Computed values

Formula; Symmetry; Theory; Splitting of the top two valence bands [eV]
RbTlCu2I4; I222; r2SCAN+rVV10; 0.14
K4Au6S5; P-62c; r2SCAN+rVV10; 0.00
Cs4Re6Se13; C2/c; r2SCAN+rVV10; 0.13
LaGaO3; P4/mbm; r2SCAN; 0.13
Ba3Ga3N5; C2/c; r2SCAN; 0.00
Nb3Sb(PO4)6; Pc; r2SCAN; 0.00
CsPb2F5; I4/mmm; r2SCAN+rVV10; 0.03
Fr3Ca2Cl7; I4/mmm; r2SCAN+rVV10; 0.00
Cu4ZrTe4; I-42m; r2SCAN+rVV10; 0.00
C4H4N4O2Zn; P21/c; r2SCAN+rVV10; 0.00
LaP3O9; C2221; r2SCAN; 0.00
C11H11N3S2; P-1; r2SCAN+rVV10; 0.23
TlAuCl3; C2/m; r2SCAN+rVV10; 0.35
C18H9BBrF2N3; P-1; r2SCAN+rVV10; 0.00
RbCd4P3; R-3m; r2SCAN+rVV10; 0.00
ZnH2Cl2; P42/mmc; r2SCAN+rVV10; 0.00
K2WSe4; Pnma; r2SCAN+rVV10; 0.00
NaTlCl3; R3; r2SCAN+rVV10; 0.82
RbGa3Cl8; C2/m; r2SCAN+rVV10; 0.65
RbSrAsCl6; P312; r2SCAN+rVV10; 0.82
C3H3N5O4; P21/c; r2SCAN+rVV10; 0.00
RbNa3Ca4Br12; Im-3; r2SCAN+rVV10; 0.00
K3La(BO3)2; Pnnm; r2SCAN; 0.00
Cs2RbSb2Br9; P-3m1; r2SCAN+rVV10; 1.23